DFT results

compound, space group, case, theory, result
trigonal silver fulminate (AgNCO), -, -, r2SCAN+D3(BJ), formation energy from the elements 0.34 eV atom⁻¹
Fe2PdNi5, "Pbam, No. 55", ε_biax = +1% in the (001) plane, DFT (PBEsol), density of states within about 0.4 eV of the Fermi energy 0.886 states/eV per atom; degree of spin polarisation around EF -63.33 %; largest local magnetic moment (spin contribution) 2.928 μ_B; E_strained − E_unstrained 1.580 meV per atom; mean in-plane stress σ∥ (positive = tensile) 2.418 GPa
Zr2HfS2Se4, P3m1, +0.75% biaxial strain in the (0001) plane, HSE06 hybrid DFT, calculated bandgap energy 1.10 eV
Ca2Co6As5, I4/mmm, -, DFT (PBE), cell volume per atom 15.6 A^3/atom
Co2Cu3Al3, Pmmm, -, PET-OMat-S (machine-learned potential), formation energy from the elements -0.22 eV atom⁻¹
CsLiCdSe2, "P2/m, No. 10", -, HSE06 hybrid DFT, crystallographic density Dx 4.656 g/cc; mean nearest-neighbour (NN) spacing 2.881 angstrom
Mg5HgS4Se2, P3m1, -3% biaxial strain in the (11-20) plane, LAK, strong optical absorption onset E_onset at 10 μm⁻¹ 3.896 eV; reflectance at 589 nm 15.96 %; refractive index at a wavelength of 589 nm 2.309; absorption index k at 589 nm 0.200; refractive index at a wavelength of 193 nm 2.985; absorption index k at 193 nm 1.159
SrNiPb2, "Cmcm, No. 63", -, DFT (PBEsol), density of states within about 0.2 eV of the Fermi energy 0.613 states/eV per atom
MnCo2Zn3, "Cmmm, No. 65", ε_biax = -0.5% in the (001) plane, DFT (PBEsol), density of states within about 0.2 eV of the Fermi energy 0.852 states/eV per atom; degree of spin polarisation around EF -56.35 %; largest local magnetic moment (spin contribution) 2.887 μ_B; E_strained − E_unstrained 0.253 meV per atom; mean in-plane stress σ∥ (positive = tensile) -0.763 GPa
Pd10CdGaAs2, "Pmmm, No. 47", ε_biax = +1% in the (100) plane, r2SCAN meta-GGA, largest Cd–ligand distance in the first coordination shell 2.898 angstrom; lattice strain Δd/d0 of the (100) planes -1.210 %
MnFe2, "Fmmm, No. 69", ε_biax = -0.8% in the (001) plane, LDA (VWN), magnetic moment 1.57 μB/atom
Nb2GaC MAX phase, "P63/mmc, No. 194", -, DFT (PBEsol), cell volume per atom 14.2 A^3/atom
Na2ZnSiSe4, "I-42m, No. 121", -, PET-MAD-S 1.6 (machine-learned potential), single-crystal elastic constant C44 0.43 GPa; νH 0.421
Hg3SSe2, "P3m1, No. 156", "ε_[0001] = +2%, uniaxial", CAM-B3LYP, calculated bandgap energy 2.17 eV
CsCl-type RhAl, -, "+2% (110) biaxial strain, out-of-plane dimension fixed", TPSS, density of states within about 0.2 eV of the Fermi energy 0.336 states/eV per atom; mean magnitude of the group velocity on the Fermi surface 4.972 10⁵ m/s; E_strained − E_unstrained 15.06 meV per atom; mean in-plane stress σ∥ (positive = tensile) 8.646 GPa
TlNbF8, Amm2, -, r2SCAN meta-GGA, strong optical absorption onset E_onset at 10 μm⁻¹ 4.580 eV; reflectance at 589 nm 7.798 %; refractive index at a wavelength of 589 nm 1.775; absorption index k at 589 nm 0.000; refractive index at a wavelength of 193 nm 1.948